First-principles data

[PET-OMat-S (machine-learned potential)] Rb2Sn2Cl3I3 (Pmmm): volume = 42.3 Å³/atom
[PBEsol] GeSi7 (R3m): volume = 20.4 Å³/atom
[EAM (force field)] AgCuAl2 (Pmm2), +4.5% uniaxial strain along [001] (remark: doubtful: it relaxed to a cell whose proportions differ from the given one's by over 8%): volume = 15.9 Å³/atom
[PBE] C1 Si1 Ti2 (R-3m, No. 166), at 2 GPa: volume = 13.0 Å³/atom
[PET-OMat-S+D3(BJ) (machine-learned potential)] As2 In5 P3 (R3m, No. 160): volume = 26.7 Å³/atom
[PBE] sodalite-type Cd4Al6O12S, -2% uniaxial strain along [111]: volume = 15.4 Å³/atom
[LDA] Al1 B1 Ga1 N3 (Cm, No. 8): volume = 9.1 Å³/atom
[PBE+D4] Al1 B3 N4 (Imm2, No. 44), at 6 GPa: volume = 9.1 Å³/atom
[LDA] Ge1 Sn1 Te2 (P4/mmm, No. 123): volume = 27.7 Å³/atom
[PBEsol] ScInN2 (P3m1): volume = 14.8 Å³/atom
[PBE] TiCoSi (P-62m), -3.6% biaxial strain in the (11-20) plane: volume = 12.4 Å³/atom
[PBE] C6 Hf3 Nb1 Ti2 (C2/m, No. 12), -0.5% biaxial strain in the (001) plane: volume = 11.5 Å³/atom